Computed values

Calculations on the reaction O-BEt2* + O3 → O-BEt(OOOEt)* (oxidant's insertion; following O-H* + BEt3 → O-BEt2* + C2H6; the grafted B is bonded to one O of the surface) on low-cristobalite SiO₂(101) with 4.9 single silanol groups per square nanometre (1.63 nm² supercell) with RPBE//r2SCAN+rVV10 (remark: not checked against measurements; a state may be no true minimum; an electron probably moves on adsorption; the surface has already gained unpaired spins) yield an adsorption energy before reaction (negative if bound) of -0.44 eV. Calculations on GaN (P63mc) with Bi on 2.78% of the N sites (1.2×10²¹ cm⁻³) (periodic array of neutral dopants, at the undoped r2SCAN lattice, no spin-orbit coupling) with HSE06 on r2SCAN geometries (remark: not checked against measurements) yield a dopant scattering potential for electrons (rms matrix element times cell volume, between states 0.61 Å⁻¹ apart and 1.21 eV from the band edge) of 81 eV Å³. With optB86b-vdW on r2SCAN geometries, we obtain for vanadium diffusion by exchange with a vacancy in Ti₂AlN (P6₃/mmc, hexagonal) (replacing aluminum, with an aluminum-site vacancy as its partner) (remark: not checked against measurements) a solute-vacancy binding energy (positive if they attract) of -0.01 eV. Calculations on an O atom (bonded to 2 In and 1 Ga; 3.46 Å from the defect) at interstitial H (charge -1; as H on metal; nearest metals Ga at 1.6 Å, In at 2.5 Å, In at 2.8 Å, In at 3.0 Å and Ga at 3.2 Å) in amorphous In-Ga oxide (In:Ga = 2:1) with DFT (r2SCAN) (remark: such values missed their lab check; a learned potential made the glass; usually not the lowest form at this charge) yield a quadrupole coupling C_Q of ¹⁷O of 3.68 MHz and a field-gradient asymmetry η of 0.12. Calculations on N_{P}–Cd_{Ga} in GaP (charge -1, C3v symmetry, local vibrational mode: the highest of 2, 2-fold degenerate) with DFT (r2SCAN) yield a harmonic wavenumber of 545 cm-1, a harmonic wavenumber (64-site cell, one k-point) of 549 cm-1 and a harmonic wavenumber (¹⁵N in place of ¹⁴N at the defect's N) of 528 cm-1. With DFT (r2SCAN), we obtain for C on Ge's site next to Si on Ge's site in diamond-cubic Ge (Fd-3m) (at the measured lattice, charge 0, C3v symmetry, local vibrational mode: the highest of 4, mainly a stretch of Si-C) an isotope shift of the harmonic wavenumber (¹³C in place of ¹²C at the defect's C) of -18.8 cm-1 and an isotope shift of the harmonic wavenumber (³⁰Si in place of ²⁸Si at the defect's Si) of -2.8 cm-1. Calculations on a recoil event initiated on the molybdenum sublattice of MoS₂ (2H, PKA with 6 S neighbours, 150 atoms, T = 0 K, r2SCAN+rVV10 lattice, direction [-0.32 1 -0.68 -0.47], 16° from the closest bond vector, passing 0.7 Å from the S atom 2.3 Å ahead, one run with E_PKA = 22.6 eV) with PBEsol on r2SCAN geometries (remark: not checked against measurements) yield a potential energy over the perfect crystal's (at the trajectory's highest frame) of 17.74 eV. Calculations on lone cesium adatom on suspended monolayer 1H-MoTe₂ with one oxygen dopant replacing an Te atom of the upper face (landing site for approach from below) with r2SCAN+rVV10 yield a Bader charge of Cs of 0.87 e, a Hirshfeld moment of Cs of 0.00 μB, a net spin moment of 1 μB and a shortest Cs-Te distance of 3.69 Å.